Calculated properties

crystal & space group & case & theory & remark & result \\
\hline
α-cristobalite SiO$_2$(101) surface with 4.9 single silanol groups per nm² & - & band of the bend of CH bonded to two C and Ir (mixed with the Si-O stretch of OH bonded to Si; the 3rd highest in wavenumber of 5 such; one mode per cell) at the reacting site after the step O-H* + Ir(MeCp)(chd) → O-Ir(chd)* + MeCpH (chd = 1,3-cyclohexadiene), cell covering 1.6 square nanometres & r2SCAN+rVV10 & not checked against measurements; the product may have lower forms & IR band intensity per simulation cell (electric field along the surface normal) 69 km/mol \\
rutile GeO$_2$ & P4$_2$/mnm & $\mathrm{V_{Ge}}$, M$_{tot}$ = 2 μ_B at q = -2, M$_{tot}$ = 1 μ_B at q = -3 & r²SCAN & this method missed its lab check & triple acceptor level (−2/−3) above E$_v$ 0.87 eV; triple acceptor level (−2/−3) below E$_c$ 1.63 eV \\
sphalerite ZnSe & - & $\mathrm{Li_{Zn}}$–$\mathrm{Al_{Zn}}$ pair, net charge 0 e & r²SCAN & - & Zn Bader charge averaged over 2 atoms located 5.3 Å from the center of the defect 0.80 e; Zn Bader charge averaged over 2 atoms located 6.0 Å from the center of the defect 0.80 e \\
TiSi2 & Fddd & randomly placed Nb atoms on Ti sites, 6.2 per 100 lattice sites, or 19% of the Ti sites & PBEsol & - & g(E$_F$), electronic density of states per atom at the Fermi level 0.29 states/(eV atom) \\
exchange reaction SiH$_2$ClCH$_3$(g) + SiH$_4$(g) → SiH$_3$Cl(g) + SiH$_3$CH$_3$(g) & - & - & ωB97X-D3(BJ) & - & distance between the Si and C atoms of the reacting bond in the first reactant 1.86 Å; MBO of the reacting Si–C bond in reactant 1 1.13; net charge on the Si atom in reactant 1 by Hirshfeld partitioning 0.35 e; Si–H interatomic distance for the bond undergoing reaction in the second reactant 1.48 Å; Mayer bond index for the Si-H bond that reacts in the second reactant 0.96; silicon partial charge in reactant 2 (Hirshfeld scheme) 0.29 e \\
S-adsorbed NiSi(010) (10.6 atoms/nm² on the bare surface, Pnma setting with b shortest) & - & reaction H2S(g) → S(surface) + H2(g), simulation cell with a 1.13 nm² cross-section parallel to the surface & rev-vdW-DF2//r2SCAN+rVV10 & not checked against measurements; a rebuilt layer, which a real surface needn't reach; the starting surface has a lower form & integral reaction energy at this coverage, averaged from zero coverage -1.17 eV \\
clean Rh(111) & - & band of the symmetric N-H stretch of NH2 bonded to two Rh (2 modes per cell) at the reacting site after the step N2H4 → NH2* + NH2* (N2H4 dissociates at its N-N bond), cell covering 1.0 square nanometres & r2SCAN+rVV10 & not checked against measurements; the product may have lower forms & IR band intensity per simulation cell (electric field along the surface normal) 3.0 km/mol \\
a-InGaZnO (In:Ga:Zn = 1:1:2) & - & O atom (bonded to 2 Ga and 1 Zn; 3.15 Å from the defect) at an O vacancy (charge 0; the missing O was bonded to 1 In and 2 Zn; nearest metals Zn at 1.9 Å, Zn at 2.0 Å, Ga at 2.7 Å, In at 2.7 Å and Zn at 3.5 Å) & r²SCAN & such values missed their lab check; a learned potential made the glass & ¹⁷O quadrupolar coupling constant C_Q 5.15 MHz; EFG asymmetry parameter η 0.09 \\
a-InGaZnO (In:Ga:Zn = 1:3:6) & - & O atom (neighbours Ga at 1.90 Å (which has 4 O), Zn at 2.02 Å (4 O), In at 2.10 Å (5 O), Zn at 2.41 Å (5 O); 2.47 Å from the defect) at an O vacancy (charge 0; the missing O was bonded to 1 In, 1 Ga and 2 Zn; nearest metals Zn at 1.6 Å, Zn at 1.7 Å, In at 2.2 Å, Ga at 2.4 Å and Zn at 2.8 Å), convolved with a 1 eV broadening function, energies calibrated on the observed peak of ZnO & LAK with a full core hole on r2SCAN geometries & such values missed their lab check; a learned potential made the glass & X-ray absorption onset E$_{onset}$ at the O K edge (0.25 Mb criterion) 531.41 eV; O K-edge absorption centroid position in the 528–548 eV window 538.49 eV; position of the 1st of 2 absorption peaks at the O K edge 533.6 eV; energy of the 2nd of 2 peaks in the O K-edge XANES 539.3 eV \\
a-InGaZnO (In:Ga:Zn = 1:2:1) & - & O atom (bonded to 1 In, 1 Ga and 1 Zn; 3.97 Å from the defect) at an O vacancy holding one H (charge +1; as H on metal; the missing O was bonded to 2 In and 1 Ga; nearest metals Ga at 1.9 Å, In at 2.3 Å, In at 2.3 Å, Zn at 3.0 Å and In at 3.7 Å) & HSE06 on r2SCAN geometries & such values missed their lab check; a learned potential made the glass & ¹⁷O quadrupolar coupling constant C_Q 4.51 MHz \\
monoclinic ZrO2 & P21/c & La on Zr's site next to Ti on Zr's site, charge -2, spin 1/2, about C1 symmetry, nucleus: Zr with 7 O at 2.05 to 2.32 Å, 3.55 Å from the atom with the most spin & r2SCAN on HSE06 geometries & hardly checked against measurements for such a metal; the isotropic part is numerically unsure by about 3 MHz; the isotropic part lacks core polarization; in a test radical the isotropic part was over 25% off the all-electron value & ⁹¹Zr Fermi contact term A$_{iso}$ -3.55 MHz \\
amorphous In-Zn-O with In:Zn = 1:5 & - & Zn atom (bonded to 4 O; 2.44 Å from the defect) at interstitial H (charge -1; as a hydroxyl; nearest metals Zn at 2.4 Å, Zn at 2.4 Å, In at 2.6 Å, Zn at 2.7 Å and In at 2.9 Å) & HSE06 on r2SCAN geometries & such values missed their lab check; a learned potential made the glass; it may ionize in a larger cell; metals trap two of the electrons, and in HSE06 such forms are almost never as stable as charge +1; the sign means little, as η is near 1 & ⁶⁷Zn NQCC (C_Q) -19.3 MHz \\
SrHfO$_3$ (perovskite, 8 f.u. cell, 1 In in place of Hf, 1 F in place of O) & - & lowest-energy configuration found, zero stress, space group P1, pseudocubic axes with a ≤ b ≤ c & PBEsol on r2SCAN+rVV10 geometries & not checked against measurements & average fluorine Born charge along a -1.33 e; average F Born charge Z* parallel to b -1.23 e; mean Born effective charge Z*$_{cc}$ of F -2.30 e \\
near-interfacial O_i defect in an a-SiO$_2$/a-InGaZnO$_4$ stack & - & in the amorphous InGaZnO$_4$ layer, 4.7 Å away from interface 1, +2 state bound to 1 In + 1 O + 1 Zn, -2 state to 1 Ga + 1 In + 1 Zn & TASK & one site in one model; not converged with the cell's size; its depth differs with its charge; the same calculation in HSE06 missed its lab check & U_eff (q = +1) 0.80 eV; U_eff (q = 0) 1.03 eV \\
SiF$_4$ on bare hex-La$_2$O$_3$(0001) & - & non-dissociative adsorption, θ = 0.83 nm⁻² & rev-vdW-DF2//r2SCAN+rVV10 & not checked against measurements & E$_{slab}$+ads − E$_{slab}$ − E$_{ads}$,free -1.59 eV \\
N substituting for O near the a-HfO$_2$/a-InGa$_3$Zn$_2$O$_8$ interface & - & distance to interface 1 = 2.3 Å, in a-InGa$_3$Zn$_2$O$_8$, nearest neighbors 2 × Ga, 1 × In & HSE06 & one site in one model; the glass itself may hold the carrier; includes a wider rearrangement of the stack; not converged with the cell's size; this method missed its lab check & E(+1/0) − E$_V$, with E$_V$ of amorphous InGa$_3$Zn$_2$O$_8$ 2.31 eV; (+1/0) charge transition level below the CBM of amorphous InGa$_3$Zn$_2$O$_8$ 0.55 eV; E(+1/0) − E$_V$, with E$_V$ of amorphous HfO$_2$ 1.82 eV; (+1/0) charge transition level below the CBM of amorphous HfO$_2$ 3.74 eV; E(0/-1) − E$_V$, with E$_V$ of amorphous InGa$_3$Zn$_2$O$_8$ 2.53 eV; (0/-1) charge transition level below the CBM of amorphous InGa$_3$Zn$_2$O$_8$ 0.33 eV \\